| Crystal | System | Method | Remark | Average length of the stretching bonds [Å] |
|---|---|---|---|---|
| amorphous SiO2 slab terminated with 2.1 O-Si(CH3)3 and 2.1 OH per nm² of surface | band of the Si-O stretch of OH bonded to Si (mixed with the bend of OH bonded to Si; motion of the slab's own bonds; one mode per cell), 1.5 nm² per periodic cell | rev-vdW-DF2 | one small patch, and a learned potential made the glass | 1.636 |
| Si(110) with adsorbed H covering the rest of the surface | band of the antisymmetric Ge-H stretch of GeH3 bonded to Ge (one mode per cell) at the reacting site before the step GeH3* → GeH* + H2(g) (at two bonded surface atoms (Ge-GeH3 and Ge-H)), 1.3 nm² per periodic cell | rev-vdW-DF2 | - | 1.544 |